optB88-vdW//r²SCAN+rVV10 predicts that the reaction HexSH → C6H13S* + H* (by S-H scission; HexSH = hexanethiol) on bare Mo(110) (1.12 nm² cell) (remark: not checked against measurements) has a reaction energy (from the separated reactants to the adsorbed products) of -3.64 eV. RPBE//rev-vdW-DF2 gives the reaction CH3NC(CH3)N* → CH3C(N)NCH2* + H* on Cu(111) (remark: not checked against measurements) a reaction energy (each species adsorbed separately) of 0.90 eV. optB88-vdW//rev-vdW-DF2 predicts that SiH(CH₃)₃* dissociation into SiH(CH₃)₂* and CH₃* on Co(0001) (remark: not checked against measurements) has a reaction energy (each species adsorbed separately) of -0.81 eV. optB88-vdW//rev-vdW-DF2 predicts that AlH(CH₃)₂* + CuCl* → AlH(CH₃)₂Cl* + Cu* on θ-CuAl₂(001) (Al termination) (remark: this method puts whole depositions too far uphill; an adsorbate has partly split; the surface itself rearranges) has a reaction energy (each species adsorbed separately) of -0.15 eV.